{"compound": "La3Ga5NbO14", "space_group": "C2, no. 5", "method": "r2SCAN", "mean Bader basin volume (La) [Å³]": 18.9, "mean Bader basin volume (Ga) [Å³]": 8.4, "mean Bader basin volume (Nb) [Å³]": 10.6, "mean Bader basin volume (O) [Å³]": 14.0}
{"compound": "Sc4CoCu2Al", "space_group": "R-3m, no. 166", "method": "r2SCAN", "mean Bader charge (Sc) [e]": 1.43, "mean Bader charge (Co) [e]": -1.81, "mean Bader charge (Cu) [e]": -1.40, "mean Bader charge (Al) [e]": -1.11}
{"compound": "AgSnSbSe3", "space_group": "P2_1/m, no. 11", "system": "119Sn Mössbauer spectrum", "method": "r²SCAN+rVV10", "isomer shift against CaSnO3 or SnO2 (Sn) [mm/s]": 3.65, "quadrupole splitting (Sn) [mm/s]": -0.67, "field gradient Vzz (Sn) [×10²¹ V/m²]": 8.06, "field gradient's asymmetry (Sn)": 0.03}
{"compound": "pyrite-type rhodium diselenide", "method": "r2SCAN", "colour CIELAB (L*)": 72, "colour CIELAB (a*)": -6, "colour CIELAB (b*)": -4, "colour CIELAB (C*)": 7}
{"compound": "SrAu5Al", "space_group": "I-4m2, no. 119", "method": "r2SCAN", "states at Fermi level with spin-orbit coupling [per eV per atom]": 0.30}
{"compound": "EuCr2As2", "space_group": "I4/mmm, no. 139", "method": "r2SCAN", "mean Bader basin volume (Eu) [Å³]": 20.3, "mean Bader basin volume (Cr) [Å³]": 13.5, "mean Bader basin volume (As) [Å³]": 26.3}
{"compound": "Sc6CuSb2", "space_group": "P-62m", "method": "r2SCAN", "interband ε2 (0.5 eV)": 25, "interband ε2 (0.75 eV)": 22, "interband ε2 (1 eV)": 25, "interband ε2 (1.25 eV)": 26, "interband ε2 (1.5 eV)": 20, "interband ε2 (2 eV)": 12}
{"compound": "MgCdSe2", "space_group": "P3m1, no. 156", "method": "r²SCAN+rVV10", "nearest neighbours (Cd–Se) [Å]": 2.55, "nearest neighbours (Mg–Se) [Å]": 2.59}
{"compound": "MgFeTiO4", "space_group": "P4_1, no. 76", "method": "r²SCAN+U", "theoretical band gap [eV]": 1.80}
{"compound": "AgMn(SO4)2", "space_group": "C2/m", "method": "r²SCAN+U", "distance to the next valence band of its spin [eV]": 0.03}
{"compound": "Rb2HgSnTe4", "space_group": "I-42m, no. 121", "method": "r2SCAN", "r2SCAN gap without the coupling [eV]": 0.82}
{"compound": "Zr3Rh3Zn2", "space_group": "P63/mcm", "method": "r2SCAN", "interband ε2 (3 eV)": 13, "interband ε2 (5 eV)": 9.0}